Computed values

MgCdZn2O4 (Pmm2), under biaxial strain of -3% in the (100) plane by LDA (remark: doubtful) → average electronic part of the relative permittivity 5.158, n_avg (long-wavelength limit, mean over directions) 2.271
PbHgSe2 (R3m) by PBE+D3(BJ) (remark: doubtful) → average electronic part of the relative permittivity 11.68, n_avg (long-wavelength limit, mean over directions) 3.417